Calculated properties

When Mo(CO)3(NH3) → Mo(CO)2(NH3) + CO (gas phase) is calculated with ωB97M-V//ωB97X-D3(BJ) (remark: not checked against measurements; far from the other functionals; a ground state's spin is unsure), the BDE at 0 K is 2.39 eV. When the point defect P_Sn in tetragonal rutile SnO2 (in the q = +1 charge state) is calculated with GGA-PBEsol, the radial distance R of the 4 nearest O atoms from P is 1.77 Å, the longitudinal force constant ΦL(P–O) for the 4 O atoms nearest to P is 1.4 eV/Å², the 5th to 6th shortest P–O interatomic distance is 1.82 Å and the P–O stretching force constant for the 5th to 6th nearest O atoms is -1.2 eV/Å².